DFT results

formula, space group, theory, mean atomic volume [Å^3/atom]
ZnScF5, "C2/c, no. 15", r²SCAN, 13.4
MnCoGe, P3m1, r²SCAN, 12.8
CaFeSi2, "P21/m, no. 11", r²SCAN, 17.2
Rb2NaFeO4, "C2, no. 5", r²SCAN+U, 17.7
BaTaSbS6, P312, r²SCAN+rVV10, 27.1
Rb2BaZn2O4, "C2/m, no. 12", r²SCAN, 19.1
Sr2Rh4Sb3, "Cmce, no. 64", r²SCAN, 20.7
Y2ZnSe, "Cmcm, no. 63", r²SCAN, 23.8